DFT results

* ScRhGa [Pnma, No. 62], keeping the ScRhSi lattice: r2SCAN+SOC density of electronic states g(E) within roughly 0.4 eV on either side of the Fermi level 0.592 states/eV per atom
* YBiO2Se [Cmcm, No. 63], under biaxial strain of +1.2% in the (100) plane: HSE06 longest center-to-vertex distance in the O coordination polyhedron 2.275 Å, lattice strain Δd/d0 of the (100) planes -0.617 %
* ZnTiCl6 [R-3]: PET-MAD-S 1.6 (machine-learned potential) C44 21.47 GPa, Voigt-Reuss-Hill Poisson ratio ν_VRH 0.232, longitudinal wave speed cL in a polycrystal 4.465 km s⁻¹, polycrystalline transverse sound velocity 2.637 km s⁻¹, θD from the mean sound velocity 311.0 K
* ZnInAsSe [R3m, No. 160], (0001) biaxial strain, ε∥ = +4.5%, ε⊥ = 0: r2SCAN median optical transition energy E_med 3.685 eV, strain-induced change in total energy 41.04 meV per atom, half-trace of the in-plane stress tensor (compression negative) 5.174 GPa